TaNbN2 (Imm2), (100) slab, 8.9 Å thin film by DFT-PBE => avg. NN distance r_NN 2.158 Å, geometric slab thickness excluding atomic radii 7.248 Å, minimum interatomic distance 2.050 Å
BeAgGaS3 (P-1), (100) slab, 4.9 Å thin film by DFT (LDA) => avg. NN distance r_NN 2.177 Å, geometric slab thickness excluding atomic radii 3.233 Å, minimum interatomic distance 2.059 Å
PdAuSn8 (C222), (010) surface, 5.9 Å film by DFT-PBE => avg. NN distance r_NN 2.806 Å, geometric slab thickness excluding atomic radii 2.765 Å, minimum interatomic distance 2.796 Å
WMo (Imma), (001) slab, 17.8 Å thin film by DFT-PBEsol => avg. NN distance r_NN 2.683 Å, geometric slab thickness excluding atomic radii 15.46 Å, minimum interatomic distance 2.626 Å
Ni2Si (Fm-3m), (110) slab, 13.2 Å thin film by DFT-PBE => avg. NN distance r_NN 2.281 Å, geometric slab thickness excluding atomic radii 11.37 Å, minimum interatomic distance 2.254 Å
VW (Cmmm), (100) slab, 7.7 Å thin film by DFT-PBE => avg. NN distance r_NN 2.572 Å, geometric slab thickness excluding atomic radii 5.888 Å, minimum interatomic distance 2.541 Å
WMoVS6 (Cm), isolated sheet, thickness of 2 layers by r²SCAN+D3(BJ) => avg. NN distance r_NN 2.370 Å, separation of the outermost nuclei along the surface normal 9.132 Å, average interlayer distance d 6.013 Å
Pb2SnO3 (P2_1/m), isolated sheet, thickness of 2 layers by rev-vdW-DF2 => avg. NN distance r_NN 2.256 Å, separation of the outermost nuclei along the surface normal 7.616 Å, average interlayer distance d 5.093 Å
LaYGeI2 (R3m), sheet, 1 layer by PBE+D3(BJ) => avg. NN distance r_NN 3.060 Å, separation of the outermost nuclei along the surface normal 7.316 Å, cell parameter a 4.311 Å
NaZnAs (P4/nmm), (100) slab, 6.2 Å thin film by DFT-PBEsol => avg. NN distance r_NN 2.639 Å, geometric slab thickness excluding atomic radii 4.520 Å, minimum interatomic distance 2.391 Å
ScInN2 (R-3m), (11-20) slab, 6.5 Å thin film by DFT-PBEsol => avg. NN distance r_NN 2.114 Å, geometric slab thickness excluding atomic radii 4.738 Å, minimum interatomic distance 2.059 Å
Zr2Sn2S4TeSe3, sheet by DFT-PBEsol => avg. NN distance r_NN 2.592 Å, separation of the outermost nuclei along the surface normal 3.322 Å, cell parameter a 7.330 Å, unit cell dimension b 13.27 Å, average distance d_avg from Se to the 3 nearest atoms 2.722 Å, average distance d_avg from Te to the 3 nearest atoms 2.910 Å
In2AsSb (R-3m), (11-20) slab, 4.1 Å thin film by DFT-PBE => avg. NN distance r_NN 2.720 Å, geometric slab thickness excluding atomic radii 2.815 Å, minimum interatomic distance 2.673 Å
RbLiO (P6_3/mmc), (11-20) slab, 6.8 Å thin film by DFT (LDA) => avg. NN distance r_NN 2.026 Å, geometric slab thickness excluding atomic radii 8.560 Å, minimum interatomic distance 1.717 Å
Al2CS (R-3m), (11-20) surface, 4.8 Å film by DFT-PBE => avg. NN distance r_NN 2.042 Å, geometric slab thickness excluding atomic radii 3.679 Å, minimum interatomic distance 1.652 Å
rutile TiO2 (P42/mnm), (110) surface, 9.9 Å film by DFT-PBE => avg. NN distance r_NN 1.899 Å, geometric slab thickness excluding atomic radii 9.001 Å, minimum interatomic distance 1.837 Å
NbAs2 (I4/mmm), (110) slab, 12.0 Å thin film by DFT-PBEsol => avg. NN distance r_NN 2.653 Å, geometric slab thickness excluding atomic radii 9.836 Å, minimum interatomic distance 2.567 Å
NbS2Br2 (P-1), isolated sheet, 1 layer thick by r²SCAN+D3(BJ) => avg. NN distance r_NN 2.390 Å, separation of the outermost nuclei along the surface normal 4.056 Å, cell parameter a 6.609 Å, unit cell dimension b 11.33 Å
Ta (Im-3m), (110) surface, 13.9 Å film by DFT-PBEsol => avg. NN distance r_NN 2.793 Å, geometric slab thickness excluding atomic radii 11.41 Å, minimum interatomic distance 2.769 Å
InB3P2Sb2 (R3m), (11-20) slab, 5.6 Å thin film by DFT (r2SCAN) => avg. NN distance r_NN 2.114 Å, geometric slab thickness excluding atomic radii 4.572 Å, minimum interatomic distance 1.876 Å
MgZn3O4 (Cm), (010) slab, 4.9 Å thin film by DFT-PBEsol => avg. NN distance r_NN 1.899 Å, geometric slab thickness excluding atomic radii 3.288 Å, minimum interatomic distance 1.860 Å
InSb, (110)-oriented slab, ~14 Å thick, outermost Sb replaced by As by DFT (LDA) => avg. NN distance r_NN 2.710 Å, separation of the outermost nuclei along the surface normal 11.48 Å, shortest interatomic distance between a substituted site and the remainder of the film 2.621 Å
Nb2O5 (Pmmn), (010) slab, 6.4 Å thin film by DFT (r2SCAN) => avg. NN distance r_NN 1.863 Å, geometric slab thickness excluding atomic radii 4.600 Å, minimum interatomic distance 1.805 Å
YPb3 (Pm-3m), (111) slab, 11.3 Å thin film by DFT-PBE => avg. NN distance r_NN 3.272 Å, geometric slab thickness excluding atomic radii 8.651 Å, minimum interatomic distance 3.199 Å